{"formula": "PbAt2", "sg": "P63mc", "xc": "r2SCAN+rVV10", "cell length a [Å]": 4.609, "c [Å]": 14.54, "volumetric mass density [g/cc]": 7.787, "average nearest-neighbor distance [Å]": 3.313, "shortest Pb–neighbor distance in the first coordination shell [Å]": 3.313, "largest Pb–ligand distance in the first coordination shell [Å]": 3.313}
{"formula": "Ba2Mg2P2O", "sg": "P63/mmc", "xc": "PBEsol", "direction-averaged hole mass mh (harmonic mean) [m_0]": 0.546, "shear modulus (VRH average) [GPa]": 32.88, "aggregate Young's modulus Y (VRH) [GPa]": 82.74, "C11 [GPa]": 102.3, "C12 [GPa]": 53.82}
{"formula": "rhombohedral SrBaNCl", "sg": "#160", "xc": "r²SCAN", "volumetric mass density [g/cc]": 4.505, "average nearest-neighbor distance [Å]": 2.791, "cell length a [Å]": 3.980, "mean distance d_avg of the 6 nearest atoms from the N site [Å]": 2.698}
{"formula": "rhombohedral Zn4MgS5", "sg": "#160", "case": "cell parameters taken from MgCd4S5", "xc": "PBEsol", "computed minimum direct energy gap [eV]": 1.373}
{"formula": "Ga3PAsSb", "sg": "P3m1", "case": "on the lattice of In3PAsSb", "xc": "r²SCAN", "remark": "without LO-TO splitting", "highest Γ-point phonon frequency [cm^-1]": 283}
{"formula": "trigonal Cd5CaAs4", "sg": "#164", "case": "cell parameters taken from CaMg5As4", "xc": "HSE06", "remark": "doubtful", "computed minimum direct energy gap [eV]": 0.621}
{"formula": "CaZnGeSe4", "sg": "I-4", "xc": "PET-MAD-S 1.6 (machine-learned potential)", "remark": "without LO-TO splitting", "highest Γ-point phonon frequency [cm^-1]": 287}
{"formula": "SrTaIr", "sg": "P4/nmm", "xc": "PET-OMAD-S (machine-learned potential)", "atomic volume [A^3/atom]": 24.6}